Calculated properties

When Mg5Se2Te3 in I-4m2 (-1.6% uniaxial strain along [001]) is calculated with HSE06 hybrid DFT, the computed min. direct gap is 3.095 eV.

We ran r2SCANh on RbCuS in I4/mmm, #139 (input structure in space group I-4m2) and found that its computed min. direct gap is 2.764 eV.

We ran DFT (PBEsol) on La3AuS6 in P-1, #2 ((001) biaxial strain, ε = -3.6%) and found that its computed min. direct gap is 1.055 eV.

We ran r2SCAN+D3(BJ) on ordered InSe0.75S0.25 in Cm, #8 and found that its computed min. direct gap is 0.946 eV.

We ran HSE06 hybrid DFT on Sc3AlN4 in Pm-3m (at 4 GPa) and found that its computed min. direct gap is 1.415 eV.

When Cd3Al3Bi3SeS2 in Cm (on the lattice of Cd3Ga3Bi3SeS2) is calculated with HSE06 hybrid DFT, the computed min. direct gap is 0.194 eV.

Experimentally, unstrained Ba3V2O8 (rhombohedral, R-3m) has an optical gap of 4.0 eV (fundamental absorption boundary, optical absorption). When palmierite-type Ba3V2O8 ((0001) biaxial strain, ε = -1%) is calculated with r2SCAN meta-GGA, the computed min. direct gap is 4.379 eV.

We ran evGW@r2SCAN on LiHfPtIn in F-43m, #216 and found that its computed min. direct gap is 2.390 eV.

We ran AK13 on MgCd5Te6 in C222, #21 and found that its computed min. direct gap is 2.205 eV.

In experiments on unstrained BaF2 (fluorite, Fm-3m), the smallest direct gap is 11.0 eV (single crystal, Γ15-Γ1 interband transition, above exciton peak, reflection spectra). We ran HSE06 hybrid DFT on fluorite-type BaF2 ((110) biaxial strain, ε = -0.8%) and found that its computed min. direct gap is 8.918 eV.

We ran HSE06 hybrid DFT on SrIn2I4 in C2/m (at 2 GPa) and found that its computed min. direct gap is 2.953 eV.

When ZnHfN2 in I-42d, #122 ((001) biaxial strain, ε = +1.6%) is calculated with QSGW, the computed min. direct gap is 4.387 eV.

When NaMg4SbBi2 in P4/mmm, #123 is calculated with HSE06 hybrid DFT, the computed min. direct gap is 0.799 eV.

We ran CAM-B3LYP on Cs2NaInI4 in P2/m, #10 and found that its computed min. direct gap is 6.256 eV.

As measured, Sc2S3 (Fddd) has a band gap of 2.8 eV. We ran TPSSh on Sc2S3 in R-3c and found that its computed min. direct gap is 2.535 eV.

When Na2LiTlI4 in Cmmm (-0.5% biaxial strain in the (010) plane) is calculated with HSE06 hybrid DFT, the computed min. direct gap is 4.042 eV.